{"compound": "Pb₃SnHgTe₅", "space_group": "R3m", "method": "PET-OMat-S (machine-learned potential)", "formation energy per atom [eV per atom]": -0.30}
{"compound": "CsK₂Au₃C₆", "space_group": "C2/m", "method": "optB88-vdW", "remark": "doubtful: it includes the strain energy of another functional's geometry", "formation energy per atom [eV per atom]": 0.09}
{"compound": "Ta5VPt2", "space_group": "P-4m2", "method": "GGA-PBEsol", "formation energy per atom [eV per atom]": -0.41}
{"compound": "Ba₂SrPbTe₄", "space_group": "P2/m", "method": "N12", "formation energy per atom [eV per atom]": -1.27}
{"compound": "ScRhPtSn", "space_group": "I4̄m2", "method": "LDA", "remark": "doubtful: it includes the strain energy of another functional's geometry", "formation energy per atom [eV per atom]": -0.89}
{"compound": "ZrTaNi4Te6", "space_group": "Pm", "method": "optB88-vdW", "remark": "doubtful: it includes the strain energy of another functional's geometry", "formation energy per atom [eV per atom]": -0.34}
{"compound": "Y₂Zn₂In", "space_group": "P4/mbm", "method": "LDA", "remark": "doubtful: it includes the strain energy of another functional's geometry", "formation energy per atom [eV per atom]": -0.48}
{"compound": "TiSnSe₄O₁₂", "space_group": "P1̄", "method": "LAK", "remark": "doubtful: it includes the strain energy of another functional's geometry", "formation energy per atom [eV per atom]": -1.49}
{"compound": "In₂Al₃P₃S₃", "space_group": "Pmm2", "method": "GGA-PBEsol", "formation energy per atom [eV per atom]": -0.58}
{"compound": "WMo₇", "space_group": "Fm3̄m", "method": "HSE", "formation energy per atom [eV per atom]": 0.61}
{"compound": "TaCoAl₅", "space_group": "P4/mmm", "method": "HSE", "remark": "doubtful: it includes the strain energy of another functional's geometry", "formation energy per atom [eV per atom]": -0.28}
{"compound": "OsRhPtNi", "space_group": "Pmmm", "method": "GGA-PBEsol", "formation energy per atom [eV per atom]": 0.17}
{"compound": "Mn₂Ru₅Co", "space_group": "P3m1", "method": "SevenNet-l3i5 (machine-learned potential)", "formation energy per atom [eV per atom]": 0.07}
{"compound": "HfCr₂N", "space_group": "Cmmm", "method": "r2SCAN+rVV10", "remark": "doubtful: it includes the strain energy of another functional's geometry", "formation energy per atom [eV per atom]": -0.42}
{"compound": "Ni₄IrPdGe₂", "space_group": "P4̄m2", "method": "SevenNet-l3i5 (machine-learned potential)", "formation energy per atom [eV per atom]": -0.19}
{"compound": "Ti4PdCu", "space_group": "P4/mmm", "method": "vdW-DF3-opt1", "formation energy per atom [eV per atom]": -0.30}